Simulation summary

| formula | symmetry | case | method | result |
|---|---|---|---|---|
| BaPtGa3 | - | film with its surfaces parallel to the (100) planes, about 11 Å thick, with germanium in place of the outermost gallium | PBEsol | avg. NN distance rNN 2.690 Å; separation of the outermost nuclei along the surface normal 9.176 Å; distance from a substituted site to the nearest host atom in the film 2.493 Å |
| rutile TiO2 | P42/mnm | (110) surface, 6.5 Å film | r2SCAN | avg. NN distance rNN 1.853 Å; vertical distance between the film's topmost and bottommost nuclei 5.980 Å; shortest nearest-neighbor distance 1.776 Å |